Calculated properties

Task: estimate the PBEsol result for a neutral Sb vacancy in Ni2AuInSb (P3m1) (45-atom cell).
Answer: mean density of states in a window of roughly ±0.4 eV centred on EF 0.499 states/eV per atom

Task: estimate the AM05 result for a Bi dopant on a Ti site (6-fold site) in Ti3AlN2 MAX phase (1 in 24).
Answer: mean density of states in a window of roughly ±0.4 eV centred on EF 0.489 states/eV per atom

Task: estimate the optPBE-vdW result for a neutral Pd vacancy (next to 3 Au, 6 Pd and 3 Zn) in Pd5Au2Zn2 (C2/m) (36-atom cell).
Answer: mean density of states in a window of roughly ±0.4 eV centred on EF 0.505 states/eV per atom

Q: What does HSE06 give for a neutral Mo vacancy (site 1 of 2) in TaW3Mo2N6 (Cm) (36-atom cell)?
A: The mean density of states in a window of roughly ±0.4 eV centred on EF is 0.304 states/eV per atom.